Computed values

| Formula | Space group | Functional | Remark | Result | lab value |
|---|---|---|---|---|---|
| SrGeN2 | No. 122 | DFT (r2SCAN) | - | largest principal effective mass of holes 2.93 m_0; energy separation between the highest and second-highest valence bands at the VBM k-point 0.43 eV; minimum direct CB1–CB2 splitting near the CBM 0.79 eV; closest approach in energy of the top valence band to the next lower band around the VBM 0.34 eV | - |
| barium tin fluoride (BaSnF4) | No. 129 | r²SCAN+rVV10 | or more | largest principal effective mass of holes 50 m_0 | - |
| Sb2OS2 | No. 129 | DFT (r2SCAN) | - | largest principal effective mass of holes 8.26 m_0; energy separation between the highest and second-highest valence bands at the VBM k-point 0.26 eV; minimum interband spacing to the next-higher band over near-edge electron states 0.00 eV; closest approach in energy of the top valence band to the next lower band around the VBM 0.00 eV; ⟨mh*⟩ parallel to the layers (r²SCAN) 0.04 m_0 | - |
| RhI2Cl | C2/m | r²SCAN+rVV10 | - | largest principal effective mass of holes 3.08 m_0; energy separation between the highest and second-highest valence bands at the VBM k-point 0.53 eV; minimum interband spacing to the next-higher band over near-edge electron states 0.18 eV; closest approach in energy of the top valence band to the next lower band around the VBM 0.28 eV; lightest in-plane electron effective mass 1.08 m_0; in-plane m*e,max/m*e,min 1.3 | - |
| orthorhombic LiMgN | - | DFT (r2SCAN) | - | largest principal effective mass of holes 4.85 m_0; energy separation between the highest and second-highest valence bands at the VBM k-point 0.08 eV; minimum interband spacing to the next-higher band over near-edge electron states 0.00 eV; closest approach in energy of the top valence band to the next lower band around the VBM 0.00 eV; abs(Ec↑ − Ec↓) 0.00 eV; energy separation between the VBM and the opposite-spin valence band edge 0.00 eV | - |
| Ba2SnTeO6 | Fm-3m | r²SCAN+rVV10 | - | largest principal effective mass of holes 0.65 m_0; energy separation between the highest and second-highest valence bands at the VBM k-point 2.32 eV; minimum interband spacing to the next-higher band over near-edge electron states 3.05 eV; closest approach in energy of the top valence band to the next lower band around the VBM 2.22 eV; averaged effective mass of the heavier carrier type (electron or hole) 0.65 m_0; ratio of the larger to the smaller of the average electron and hole effective masses 2.36 | - |
| orthorhombic SrSnO3 | No. 62 | DFT (r2SCAN) | - | largest principal effective mass of holes 2.34 m_0; energy separation between the highest and second-highest valence bands at the VBM k-point 0.00 eV; minimum interband spacing to the next-higher band over near-edge electron states 2.88 eV; closest approach in energy of the top valence band to the next lower band around the VBM 0.00 eV; abs(Ec↑ − Ec↓) 0.00 eV; energy separation between the VBM and the opposite-spin valence band edge 0.00 eV | - |
| barium manganese cadmium antimonide (Ba3Mn2Cd4Sb6) | No. 139 | r²SCAN+rVV10 | - | largest principal effective mass of holes 1.82 m_0; energy separation between the highest and second-highest valence bands at the VBM k-point 0.30 eV; minimum interband spacing to the next-higher band over near-edge electron states 0.08 eV; closest approach in energy of the top valence band to the next lower band around the VBM 0.14 eV; abs(Ec↑ − Ec↓) 0.00 eV; energy separation between the VBM and the opposite-spin valence band edge 0.00 eV | - |
| thallium cadmium tin telluride (Tl2CdSnTe4) | No. 121 | r²SCAN+rVV10 | - | largest principal effective mass of holes 1.35 m_0; energy separation between the highest and second-highest valence bands at the VBM k-point 0.63 eV; minimum interband spacing to the next-higher band over near-edge electron states 1.48 eV; closest approach in energy of the top valence band to the next lower band around the VBM 0.54 eV; n-type Fermi surface complexity factor Nv*K* 3.8 | - |
| palladium zirconium sulfide (PdZr2S4) | No. 6 | DFT (r2SCAN) | - | largest principal effective mass of holes 2.11 m_0; energy separation between the highest and second-highest valence bands at the VBM k-point 0.11 eV; minimum interband spacing to the next-higher band over near-edge electron states 0.29 eV; closest approach in energy of the top valence band to the next lower band around the VBM 0.10 eV; direction-averaged effective mass of electrons or holes, whichever is heavier (r2SCAN) 0.83 m_0; r2SCAN contrast between electron and hole directions 8.4 | - |
| Ba2CdTeO6 | Fm-3m | DFT (r2SCAN) | - | largest principal effective mass of holes 2.50 m_0; energy separation between the highest and second-highest valence bands at the VBM k-point 0.00 eV; minimum direct CB1–CB2 splitting near the CBM 3.56 eV; closest approach in energy of the top valence band to the next lower band around the VBM 0.00 eV; abs(Ec↑ − Ec↓) 0.00 eV; energy separation between the VBM and the opposite-spin valence band edge 0.00 eV | - |
| thallium lead zirconium sulfide (Tl2PbZrS4) | No. 15 | DFT (r2SCAN) | - | largest principal effective mass of holes 0.65 m_0; energy separation between the highest and second-highest valence bands at the VBM k-point 0.94 eV; minimum interband spacing to the next-higher band over near-edge electron states 0.47 eV; closest approach in energy of the top valence band to the next lower band around the VBM 0.68 eV; averaged effective mass of the heavier carrier type (electron or hole) 0.41 m_0 | - |
| sodium bismuth sulfide (NaBiS2) | No. 129 | r²SCAN+rVV10 | - | largest principal effective mass of holes 2.28 m_0; energy separation between the highest and second-highest valence bands at the VBM k-point 0.21 eV; minimum interband spacing to the next-higher band over near-edge electron states 0.00 eV; closest approach in energy of the top valence band to the next lower band around the VBM 0.00 eV; average in-plane me* 0.13 m_0 | - |
| ZrNCl | R-3m | a calculation of effective masses (r²SCAN on HSE06+D3's structure, without spin-orbit coupling) | - | largest principal effective mass of holes 1.06 m_0; density of states effective mass of holes mdh 0.95 m_0; energy separation between the highest and second-highest valence bands at the VBM k-point 1.67 eV; closest approach in energy of the top valence band to the next lower band around the VBM 1.50 eV | - |
| calcium hafnium sulfide (CaHfS3) | No. 63 | r²SCAN+rVV10 | - | largest principal effective mass of holes 0.86 m_0; energy separation between the highest and second-highest valence bands at the VBM k-point 0.22 eV; minimum interband spacing to the next-higher band over near-edge electron states 0.40 eV; closest approach in energy of the top valence band to the next lower band around the VBM 0.17 eV; abs(Ec↑ − Ec↓) 0.00 eV; energy separation between the VBM and the opposite-spin valence band edge 0.00 eV | - |
| MnTe | F-43m | r²SCAN+rVV10 | - | largest principal effective mass of holes 3.76 m_0; energy separation between the highest and second-highest valence bands at the VBM k-point 0.08 eV; minimum interband spacing to the next-higher band over near-edge electron states 0.30 eV; closest approach in energy of the top valence band to the next lower band around the VBM 0.00 eV | MnTe (hexagonal, P63/mmc): hole mass = 0.47 m_e (5e+19 carriers per cm³, 77 to 240 K, p-type, from thermopower) |
| Ba3SeS2 | No. 164 | DFT (r2SCAN) | - | largest principal effective mass of holes 1.23 m_0; energy separation between the highest and second-highest valence bands at the VBM k-point 0.00 eV; minimum direct CB1–CB2 splitting near the CBM 1.37 eV; closest approach in energy of the top valence band to the next lower band around the VBM 0.00 eV | - |
| α-SrCN2 | - | DFT (r2SCAN) | - | largest principal effective mass of holes 37.02 m_0; energy separation between the highest and second-highest valence bands at the VBM k-point 0.00 eV; minimum interband spacing to the next-higher band over near-edge electron states 0.36 eV; closest approach in energy of the top valence band to the next lower band around the VBM 0.00 eV | - |
| potassium cadmium antimonide (KCdSb) | No. 62 | r²SCAN+rVV10 | - | largest principal effective mass of holes 0.74 m_0; energy separation between the highest and second-highest valence bands at the VBM k-point 0.03 eV; minimum interband spacing to the next-higher band over near-edge electron states 0.19 eV; closest approach in energy of the top valence band to the next lower band around the VBM 0.00 eV; averaged effective mass of the heavier carrier type (electron or hole) 0.68 m_0; e–h directional contrast 2.6 | - |
| Ga2GeI8 | No. 12 | DFT (r2SCAN) | - | largest principal effective mass of holes 2.00 m_0; energy separation between the highest and second-highest valence bands at the VBM k-point 0.53 eV; minimum interband spacing to the next-higher band over near-edge electron states 0.21 eV; closest approach in energy of the top valence band to the next lower band around the VBM 0.20 eV; direction-averaged effective mass of electrons or holes, whichever is heavier (r2SCAN) 1.46 m_0; average effective mass m* of the heavier carrier relative to that of the lighter carrier, calculated with r²SCAN 2.56 | - |
| CuI-IV | - | DFT (r2SCAN) | - | largest principal effective mass of holes 2.42 m_0; energy separation between the highest and second-highest valence bands at the VBM k-point 0.00 eV; minimum interband spacing to the next-higher band over near-edge electron states 1.38 eV; closest approach in energy of the top valence band to the next lower band around the VBM 0.00 eV; average intralayer effective mass of electrons at the r²SCAN level 0.30 m_0 | CuI (γ, F-43m): hole mass = 1.4 m_e |
| MgHfN2 | I41/amd | DFT (r2SCAN) | - | largest principal effective mass of holes 0.741 m_0; energy separation between the highest and second-highest valence bands at the VBM k-point 0.00 eV | - |
| TlCaYSe3 | Imm2 | r²SCAN+rVV10 | - | largest principal effective mass of holes 3.58 m_0; energy separation between the highest and second-highest valence bands at the VBM k-point 1.49 eV; minimum interband spacing to the next-higher band over near-edge electron states 0.28 eV; closest approach in energy of the top valence band to the next lower band around the VBM 1.42 eV | - |
| thallium lutetium sulfide (TlLuS2) | No. 166 | DFT (r2SCAN) | - | largest principal effective mass of holes 0.69 m_0; energy separation between the highest and second-highest valence bands at the VBM k-point 1.00 eV; minimum interband spacing to the next-higher band over near-edge electron states 0.55 eV; closest approach in energy of the top valence band to the next lower band around the VBM 0.91 eV | - |